[PBEsol] Ag3VSSe3 (R3m) (remark: doubtful): conduction-band effective mass = 3.76 m₀
[MS0] Sn2S2SeTe (P3m1), -0.5% uniaxial strain along [1-100]: DOS within ~0.2 eV of E_F = 0.192 states/eV per atom
[PET-MAD-S 1.6 (machine-learned potential)] In2GaAl2As5 (R3m): lowest zone-center optical phonon frequency (negative if imaginary) = 36.46 cm-1, average lattice thermal conductivity at 300 K = 18.70 W/m-K, in-plane (⊥ c) lattice thermal conductivity at 300 K = 22.44 W/m-K, mean phonon thermal conductivity κ_ph at 300 K, excluding phonon-isotope scattering = 18.76 W/m-K
[r2SCAN] SrSnTeO6 (P312): orientationally averaged effective hole mass (harmonic average) = 4.293 m₀
[r2SCAN+D3(BJ)-ATM+SOC] Fr4SeS5 (Cm): conduction-band effective mass = 0.64 m₀
[MS1] GaAl3N2Sb2 (P3m1) (remark: doubtful: it relaxed to a cell whose proportions differ from the given one's by over 8%): DOS within ~0.2 eV of E_F = 0.323 states/eV per atom
[TM] MnFe2Co3 (P4/mmm), biaxial ε_∥ = +1.2%, (110) plane: DOS within ~0.2 eV of E_F = 0.266 states/eV per atom, spin polarisation in the vicinity of the Fermi level = 44.40 %, maximum local spin moment = 3.250 μ_B
[r2SCAN] In3GaAlP5 (Cm): atomic volume = 23 Å^3/atom
[HSE06] TlInSeBr6 (I-4) (remark: doubtful: the cell and its end members may not have kept one structure): Tl2SeBr6–In2SeBr6 mixing energy (I4/m endmembers as reference) = 0.060 meV/atom
[r2SCAN] Cd3ZnSe3Te (Cm), +1.5% uniaxial strain parallel to [100]: lowest zone-center optical phonon frequency (negative if imaginary) = 30.51 cm-1
[N12-SX] FeAuF6 (R-3), biaxial ε_∥ = -0.8%, (10-10) plane: magnetization M = 0.4 μB/atom
[r2SCAN] Ba3TiSe5 (I4/mcm): crystal density = 5.063 g/cm^3, average nearest-neighbor distance = 2.795 Å, a = 8.803 Å, cell length c = 14.47 Å, average nearest-neighbor distance at the 4-coordinate Ti site = 2.360 Å